- the reaction CCC* → C2* + C* on Ru(10-11): r2SCAN+rVV10//rev-vdW-DF2 (remark: not checked against measurements) reaction energy relative to isolated adsorbed species, without coadsorbate interactions -0.84 eV
- clean Si(001)-(2×1) with rebonded SB steps, reaction SiH2(g) → SiH2* (addition to dangling bonds; the Si atom bridges the two sites) at the two atoms of the upper terrace's last dimer (bare Si and bare Si), surface cell area 4.73 nm²: HSE06-D3(BJ)//r2SCAN+rVV10 (remark: not checked against measurements; a structure isn't fully relaxed; the steps were kept buckled, though a level form with spins is lower in some methods) reaction energy relative to the separated reactants -3.69 eV
- NH2N* dissociation to NHN* + H* at the (110) surface of tungsten: optB88-vdW//rev-vdW-DF2 (remark: not checked against measurements) reaction energy relative to isolated adsorbed species, without coadsorbate interactions -0.60 eV
- H2(a) → 2 H(a) over Mo(110) predosed with H to 8.0 atoms/nm², 1.12 nm² surface supercell: RPBE//rev-vdW-DF2 (remark: not checked against measurements; it may split as it lands) reaction energy relative to isolated adsorbed species, without coadsorbate interactions -0.92 eV
- amorphous HfO2 with 6.7 OH per nm², reaction O-H* + HfI4 → O-HfI3* + HI at a full inhibitor layer of bis(dimethylamino)dimethylsilane (bound by SiMe2(NMe2)2 + H* → SiC4H12N* + C2H7N; 1.7 per nm²), 1.19 nm² cell: rev-vdW-DF2//r2SCAN+rVV10 (remark: not checked against measurements; includes a rearrangement of the surface; one patch of a glass that a learned potential made; other bonds change too) ΔE_r for non-interacting reactants going to non-interacting products -1.92 eV
- bare Pt(111), reaction Ru(tmm)(CO)3 → Ru(tmm)(CO)2* + CO* (Ru(tmm)(CO)3 = tricarbonyl(trimethylenemethane)ruthenium) at a full inhibitor layer of ethanol (bound by EtOH → C2H5O* + ½ H2; 4.2 per nm²), less one molecule per cell,, 1.67 nm² cell: rev-vdW-DF2//r2SCAN+rVV10 (remark: not checked against measurements) reaction energy from the separated reactants to the adsorbed products -0.09 eV
- the reaction NH3* → NH2* + H* on Si-terminated IrSi(011) (axes b < a < c): optB88-vdW//rev-vdW-DF2 (remark: not checked against measurements) reaction energy relative to isolated adsorbed species, without coadsorbate interactions -0.03 eV
- HCN(a) → CN(a) + H(a) on Al3Sc(111)-Al/Sc: RPBE//rev-vdW-DF2 (remark: not checked against measurements; the surface itself rearranges) reaction energy relative to isolated adsorbed species, without coadsorbate interactions 0.12 eV
- SiH3Br* → SiH2Br* + H* on the Si-terminated C54-TiSi2(111) surface: RPBE//rev-vdW-DF2 (remark: not checked against measurements; a pose with a barely broken bond is lower) reaction energy relative to isolated adsorbed species, without coadsorbate interactions -0.36 eV
- bare TiN(100), reaction [C4H9S]* + ZrCl4 → Cl* + [C4H9S]ZrCl3 at a full inhibitor layer of butanethiol (bound by BuSH → C4H9S* + ½ H2; 5.6 per nm²), 1.78 nm² cell: optB88-vdW//r2SCAN+rVV10 (remark: not checked against measurements; other bonds change too; the reference layer relaxed to a lower form) ΔE_r for non-interacting reactants going to non-interacting products 1.82 eV
- AlH(CH3)2Cl* + TiCl3* → Al(CH3)2Cl* + TiHCl3* step on the (110) surface of Al3Ti with Al termination: RPBE//rev-vdW-DF2 (remark: this method puts whole depositions too far uphill; an adsorbate has partly split) reaction energy relative to isolated adsorbed species, without coadsorbate interactions -0.24 eV
- the reaction cyclo[CCH2CH2CHCHCH2CH2CH]* + O* → cyclo[CCH2CH2CCHCH2CH2CH]* + OH* on Ir(211): optB88-vdW//rev-vdW-DF2 (remark: not checked against measurements) reaction energy relative to isolated adsorbed species, without coadsorbate interactions -0.08 eV